Calculated properties

low-density a-InGaZnO<sub>4</sub> (ρ = 4.75 g/cm³), Ga atom (bonded to 4 O; 3.06 Å from the defect) at interstitial H (charge -1; as a hydroxyl; nearest metals Ga at 2.4 Å, In at 2.5 Å, In at 2.6 Å, In at 2.8 Å and Ga at 3.0 Å) by r²SCAN (remark: not checked against measurements; a learned potential made the glass; it may ionize in a larger cell; metals trap two of the electrons, and in HSE06 such forms are almost never as stable as charge +1; without the cell's charged background, about 0.2 eV higher per unit of positive charge; with the core hole its sign may differ) → ΔE<sub>B</sub>(Ga 1s, initial state) with respect to the pristine-film Ga average -0.10 eV, Ga 1s binding energy shift without final-state effects, relative to the same atom in the absence of the defect -0.39 eV
a-InGaZnO (In:Ga:Zn = 1:3:2), Ga atom (bonded to 4 O; 3.15 Å from the defect) at interstitial H (charge -1; as H on metal; nearest metals In at 1.8 Å, Zn at 2.2 Å, Zn at 2.9 Å, Zn at 2.9 Å and Ga at 3.1 Å) by r²SCAN (remark: not checked against measurements; a learned potential made the glass; usually not the lowest form at this charge; includes a lasting rearrangement of the glass; without the cell's charged background, about 0.2 eV higher per unit of positive charge; with the core hole its sign may differ) → ΔE<sub>B</sub>(Ga 1s, initial state) with respect to the pristine-film Ga average 0.00 eV, Ga 1s binding energy shift without final-state effects, relative to the same atom in the absence of the defect -0.30 eV
amorphous In-Ga-O with In:Ga = 1:1, Ga atom (bonded to 5 O; 3.16 Å from the defect) at an O vacancy (charge +2; the missing O was bonded to 1 In and 2 Ga; nearest metals Ga at 1.7 Å, Ga at 1.8 Å, In at 2.1 Å, Ga at 3.0 Å and Ga at 3.2 Å) by r²SCAN (remark: not checked against measurements; a learned potential made the glass; without the cell's charged background, about 0.2 eV higher per unit of positive charge; with the core hole its sign may differ) → ΔE<sub>B</sub>(Ga 1s, initial state) with respect to the pristine-film Ga average 0.05 eV, Ga 1s binding energy shift without final-state effects, relative to the same atom in the absence of the defect -0.18 eV
a-InGaZnO (In:Ga:Zn = 1:4:1), Ga atom (bonded to 4 O; 3.55 Å from the defect) at an O vacancy holding one H (charge +1; as H on metal; the missing O was bonded to 1 In and 2 Ga; nearest metals Zn at 2.0 Å, In at 2.3 Å, Ga at 2.7 Å, Ga at 3.1 Å and Ga at 3.4 Å) by r²SCAN (remark: not checked against measurements; a learned potential made the glass; includes a lasting rearrangement of the glass; without the cell's charged background, about 0.2 eV higher per unit of positive charge; with the core hole its sign may differ) → ΔE<sub>B</sub>(Ga 1s, initial state) with respect to the pristine-film Ga average -0.04 eV, Ga 1s binding energy shift without final-state effects, relative to the same atom in the absence of the defect -0.06 eV
a-InGaZnO (In:Ga:Zn = 4:2:3), Ga atom (bonded to 4 O; 3.96 Å from the defect) at interstitial H (charge +1; as a hydroxyl; nearest metals Zn at 2.5 Å, Zn at 2.7 Å, Zn at 2.8 Å, In at 2.9 Å and Ga at 3.6 Å) by r²SCAN (remark: not checked against measurements; a learned potential made the glass; without the cell's charged background, about 0.2 eV higher per unit of positive charge; with the core hole its sign may differ) → ΔE<sub>B</sub>(Ga 1s, initial state) with respect to the pristine-film Ga average 0.26 eV, Ga 1s binding energy shift without final-state effects, relative to the same atom in the absence of the defect -0.04 eV
a-Ga<sub>2</sub>O<sub>3</sub>, Ga atom (bonded to 4 O; 3.79 Å from the defect) at an O vacancy (charge 0; the missing O was bonded to 3 Ga; nearest metals Ga at 1.4 Å, Ga at 1.5 Å, Ga at 2.3 Å, Ga at 3.2 Å and Ga at 3.6 Å) by r²SCAN (remark: not checked against measurements; a learned potential made the glass; with the core hole its sign may differ) → ΔE<sub>B</sub>(Ga 1s, initial state) with respect to the pristine-film Ga average -0.11 eV, Ga 1s binding energy shift without final-state effects, relative to the same atom in the absence of the defect -0.15 eV
amorphous In-Ga-O with In:Ga = 1:5, Ga atom (bonded to 4 O; 3.45 Å from the defect) at interstitial H (charge -1; as H on metal; nearest metals Ga at 1.6 Å, In at 2.5 Å, Ga at 3.0 Å, Ga at 3.2 Å and Ga at 3.5 Å) by r²SCAN (remark: not checked against measurements; a learned potential made the glass; usually not the lowest form at this charge; without the cell's charged background, about 0.2 eV higher per unit of positive charge; with the core hole its sign may differ) → ΔE<sub>B</sub>(Ga 1s, initial state) with respect to the pristine-film Ga average -0.06 eV, Ga 1s binding energy shift without final-state effects, relative to the same atom in the absence of the defect -0.10 eV
amorphous Ga-Zn-O with Ga:Zn = 1:2, Ga atom (with a share of the trapped electrons; neighbours O at 1.82, 2.00 and 2.01 Å; H at 2.18 Å; nearest metal Ga at 2.46 Å; 1.61 Å from the defect) at an O vacancy holding one H (charge -1; as H on metal; the missing O was bonded to 2 Ga and 1 Zn; nearest metals Ga at 1.6 Å, Ga at 1.7 Å, Zn at 2.1 Å, Zn at 2.6 Å and Zn at 3.5 Å) by r²SCAN (remark: not checked against measurements; a learned potential made the glass; metals trap two of the electrons, and in HSE06 such forms are almost never as stable as charge +1; without the cell's charged background, about 0.2 eV higher per unit of positive charge; with the core hole its sign may differ) → ΔE<sub>B</sub>(Ga 1s, initial state) with respect to the pristine-film Ga average 0.24 eV, Ga 1s binding energy shift without final-state effects, relative to the same atom in the absence of the defect 0.05 eV
amorphous In-Ga-Zn oxide (In:Ga:Zn = 1:1:4), Ga atom (neighbours O at 1.80, 1.80, 1.82 and 1.92 Å; nearest metal Zn at 2.91 Å; 2.46 Å from the defect) at interstitial H (charge +1; as a hydroxyl; nearest metals Ga at 2.5 Å, Zn at 2.5 Å, Zn at 2.5 Å, Zn at 2.6 Å and Zn at 2.9 Å) by r²SCAN (remark: not checked against measurements; a learned potential made the glass; without the cell's charged background, about 0.2 eV higher per unit of positive charge; with the core hole its sign may differ) → ΔE<sub>B</sub>(Ga 1s, initial state) with respect to the pristine-film Ga average 0.04 eV, Ga 1s binding energy shift without final-state effects, relative to the same atom in the absence of the defect 0.60 eV
a-InGaZnO (In:Ga:Zn = 4:1:1), Ga atom (bonded to 4 O; 3.80 Å from the defect) at an O vacancy (charge 0; the missing O was bonded to 3 In and 1 Zn; nearest metals In at 1.7 Å, In at 2.1 Å, Zn at 2.3 Å, In at 2.4 Å and Zn at 3.3 Å) by r²SCAN (remark: not checked against measurements; a learned potential made the glass; it may ionize in a larger cell; with the core hole its sign may differ) → ΔE<sub>B</sub>(Ga 1s, initial state) with respect to the pristine-film Ga average 0.24 eV, Ga 1s binding energy shift without final-state effects, relative to the same atom in the absence of the defect 0.02 eV
amorphous Ga-Zn-O with Ga:Zn = 5:1, Ga atom (bonded to 4 O; 2.91 Å from the defect) at interstitial H (charge -1; as a hydroxyl; nearest metals Ga at 2.4 Å, Ga at 2.4 Å, Zn at 2.9 Å, Ga at 2.9 Å and Ga at 3.3 Å) by r²SCAN (remark: not checked against measurements; a learned potential made the glass; metals trap two of the electrons, and in HSE06 such forms are almost never as stable as charge +1; without the cell's charged background, about 0.2 eV higher per unit of positive charge; with the core hole its sign may differ) → ΔE<sub>B</sub>(Ga 1s, initial state) with respect to the pristine-film Ga average 0.10 eV, Ga 1s binding energy shift without final-state effects, relative to the same atom in the absence of the defect 0.13 eV
amorphous In-Ga-Zn oxide (In:Ga:Zn = 2:1:1), Ga atom (bonded to 4 O; 3.77 Å from the defect) at interstitial H (charge -1; as H on metal; nearest metals Zn at 1.7 Å, Zn at 1.7 Å, In at 2.5 Å, Ga at 3.0 Å and Zn at 3.2 Å) by r²SCAN (remark: not checked against measurements; a learned potential made the glass; usually not the lowest form at this charge; without the cell's charged background, about 0.2 eV higher per unit of positive charge; with the core hole its sign may differ) → ΔE<sub>B</sub>(Ga 1s, initial state) with respect to the pristine-film Ga average 0.07 eV, Ga 1s binding energy shift without final-state effects, relative to the same atom in the absence of the defect -0.06 eV
a-InGaZnO (In:Ga:Zn = 2:2:1), Ga atom (bonded to 4 O; 3.55 Å from the defect) at interstitial H (charge -1; as a hydroxyl; nearest metals Zn at 2.6 Å, In at 2.7 Å, In at 2.8 Å, In at 3.0 Å and Ga at 3.2 Å) by r²SCAN (remark: not checked against measurements; a learned potential made the glass; metals trap two of the electrons, and in HSE06 such forms are almost never as stable as charge +1; includes a lasting rearrangement of the glass; without the cell's charged background, about 0.2 eV higher per unit of positive charge; with the core hole its sign may differ) → ΔE<sub>B</sub>(Ga 1s, initial state) with respect to the pristine-film Ga average -0.13 eV, Ga 1s binding energy shift without final-state effects, relative to the same atom in the absence of the defect -0.13 eV
amorphous Ga-Zn-O with Ga:Zn = 1:5, Ga atom (bonded to 4 O; 3.33 Å from the defect) at interstitial H (charge -1; as a hydroxyl; nearest metals Zn at 2.5 Å, Zn at 2.6 Å, Zn at 2.7 Å, Zn at 3.0 Å and Zn at 3.0 Å) by r²SCAN (remark: not checked against measurements; a learned potential made the glass; it may ionize in a larger cell; metals trap two of the electrons, and in HSE06 such forms are almost never as stable as charge +1; without the cell's charged background, about 0.2 eV higher per unit of positive charge; with the core hole its sign may differ) → ΔE<sub>B</sub>(Ga 1s, initial state) with respect to the pristine-film Ga average -0.15 eV, Ga 1s binding energy shift without final-state effects, relative to the same atom in the absence of the defect 0.06 eV
amorphous In-Ga-Zn oxide (In:Ga:Zn = 1:3:6), Ga atom (bonded to 4 O; 1.82 Å from the defect) at an O vacancy (charge +2; the missing O was bonded to 2 Ga and 1 Zn; nearest metals Ga at 1.8 Å, Zn at 2.0 Å, Ga at 2.7 Å, Zn at 3.0 Å and Zn at 3.5 Å) by r²SCAN (remark: not checked against measurements; a learned potential made the glass; includes a lasting rearrangement of the glass; without the cell's charged background, about 0.2 eV higher per unit of positive charge; with the core hole its sign may differ) → ΔE<sub>B</sub>(Ga 1s, initial state) with respect to the pristine-film Ga average -0.10 eV, Ga 1s binding energy shift without final-state effects, relative to the same atom in the absence of the defect -0.01 eV
a-InGaZnO (In:Ga:Zn = 3:1:2), Ga atom (bonded to 4 O; to 5 O without the defect; 2.29 Å from the defect) at an O vacancy (charge 0; the missing O was bonded to 2 In, 1 Ga and 1 Zn; nearest metals In at 1.5 Å, In at 1.7 Å, Ga at 2.3 Å, Zn at 2.9 Å and Ga at 3.4 Å) by r²SCAN (remark: not checked against measurements; a learned potential made the glass; includes a lasting rearrangement of the glass; with the core hole its sign may differ) → ΔE<sub>B</sub>(Ga 1s, initial state) with respect to the pristine-film Ga average 0.28 eV, Ga 1s binding energy shift without final-state effects, relative to the same atom in the absence of the defect 0.16 eV
a-InGaZnO (In:Ga:Zn = 2:3:1), Ga atom (bonded to 4 O; 1.72 Å from the defect) at an O vacancy (charge +2; the missing O was bonded to 2 In, 1 Ga and 1 Zn; nearest metals Ga at 1.7 Å, Zn at 2.1 Å, In at 2.4 Å, In at 2.5 Å and In at 3.5 Å) by r²SCAN (remark: not checked against measurements; a learned potential made the glass; includes a lasting rearrangement of the glass; without the cell's charged background, about 0.2 eV higher per unit of positive charge; with the core hole its sign may differ) → ΔE<sub>B</sub>(Ga 1s, initial state) with respect to the pristine-film Ga average 0.09 eV, Ga 1s binding energy shift without final-state effects, relative to the same atom in the absence of the defect 0.26 eV
a-InGaZnO (In:Ga:Zn = 3:1:1), Ga atom (bonded to 5 O; 3.71 Å from the defect) at an O vacancy (charge +2; the missing O was bonded to 3 In; nearest metals In at 2.2 Å, In at 2.2 Å, In at 2.7 Å, In at 3.4 Å and In at 3.6 Å) by r²SCAN (remark: not checked against measurements; a learned potential made the glass; includes a lasting rearrangement of the glass; without the cell's charged background, about 0.2 eV higher per unit of positive charge; with the core hole its sign may differ) → ΔE<sub>B</sub>(Ga 1s, initial state) with respect to the pristine-film Ga average -0.06 eV, Ga 1s binding energy shift without final-state effects, relative to the same atom in the absence of the defect -0.02 eV
a-InGaZnO (In:Ga:Zn = 3:2:1), Ga atom (bonded to 4 O; 2.90 Å from the defect) at an O vacancy (charge +2; the missing O was bonded to 2 In and 1 Zn; nearest metals In at 2.3 Å, In at 2.6 Å, Zn at 2.8 Å, Ga at 2.9 Å and Ga at 3.4 Å) by r²SCAN (remark: not checked against measurements; a learned potential made the glass; without the cell's charged background, about 0.2 eV higher per unit of positive charge; with the core hole its sign may differ) → ΔE<sub>B</sub>(Ga 1s, initial state) with respect to the pristine-film Ga average 0.22 eV, Ga 1s binding energy shift without final-state effects, relative to the same atom in the absence of the defect 0.06 eV
amorphous In-Ga-Zn oxide (In:Ga:Zn = 1:2:1), Ga atom (bonded to 4 O; 3.11 Å from the defect) at interstitial H (charge -1; as H on metal; nearest metals Zn at 1.7 Å, In at 2.0 Å, In at 2.6 Å, Zn at 3.0 Å and Ga at 3.1 Å) by r²SCAN (remark: not checked against measurements; a learned potential made the glass; usually not the lowest form at this charge; without the cell's charged background, about 0.2 eV higher per unit of positive charge; with the core hole its sign may differ) → ΔE<sub>B</sub>(Ga 1s, initial state) with respect to the pristine-film Ga average -0.46 eV, Ga 1s binding energy shift without final-state effects, relative to the same atom in the absence of the defect -0.03 eV
amorphous In-Ga oxide (In:Ga = 2:1), Ga atom (bonded to 5 O; 2.50 Å from the defect) at interstitial H (charge -1; as a hydroxyl; nearest metals In at 2.5 Å, Ga at 2.5 Å, In at 2.6 Å, In at 2.6 Å and In at 2.9 Å) by r²SCAN (remark: not checked against measurements; a learned potential made the glass; it may ionize in a larger cell; metals trap two of the electrons, and in HSE06 such forms are almost never as stable as charge +1; includes a lasting rearrangement of the glass; without the cell's charged background, about 0.2 eV higher per unit of positive charge; with the core hole its sign may differ) → ΔE<sub>B</sub>(Ga 1s, initial state) with respect to the pristine-film Ga average -0.20 eV, Ga 1s binding energy shift without final-state effects, relative to the same atom in the absence of the defect 0.14 eV